Crystal & Space group & Method & Real permittivity ε′ at 633 nm & Imaginary dielectric function ε_2(633 nm) \\
\hline
Sc4RuGa3 & Pmm2 & r²SCAN & -2.8 & 18 \\
Ti6ON5 & C2/m & r²SCAN & -13 & 6.7 \\
BaZn4 & I4/mmm & r²SCAN & -8.8 & 19 \\
Zr3Rh2Ag & P4/mmm & r²SCAN & -9.0 & 9.9 \\
TaNi2Ir & Amm2 & r²SCAN & 12 & 31 \\
Cm2SiI2 & P-3m1 & r²SCAN+rVV10 & 5.8 & 3.3 \\
La2CoIrN & P4/mmm & r²SCAN & 1.2 & 24 \\
AgGa2Al9 & P4/mmm & r²SCAN & -51 & 17 \\
RuPdGa2 & P4/mmm & r²SCAN & 0.14 & 16 \\
VCo2Ir & P4/mmm & r²SCAN & 0.85 & 50 \\
BaGe6 & Cmcm & r²SCAN & 15 & 22 \\
In2Nb3S6 & R32 & r²SCAN+rVV10 & 8.7 & 11 \\
BaAg2SnTe4 & I222 & r²SCAN+rVV10 & 13 & 3.8 \\
SrMgN & Cmcm & r²SCAN+rVV10 & 1.7 & 0.56 \\
WIrP & Pnma & r²SCAN & 18 & 28 \\
NbVMn2 & Fm-3m & r²SCAN & 6.1 & 21 \\
Ca2Pt5Au5 & Pmmm & r²SCAN & -6.3 & 21 \\
LiEu2IrO6 & P21/c & r²SCAN & 5.9 & 1.7 \\
VMnRuPt & Pmmm & r²SCAN & 8.8 & 35 \\
ZrNbC2 & R-3m & r²SCAN & 4.2 & 6.3 \\
Ta2V3P2 & C2/m & r²SCAN & -0.18 & 25 \\
Zr3Pd12Al & P4/mmm & r²SCAN & 22 & 43 \\
BaAuSe3 & P21/m & r²SCAN+rVV10 & 4.8 & 3.9 \\
CaGe2 & P-3m1 & r²SCAN & 21 & 12 \\